Calculated properties

Formula & Symmetry & Method & Average volume per atom [Å3/atom] \\
\hline
PtTeSe$_4$ & C2/m & rVV10 & 25.7 \\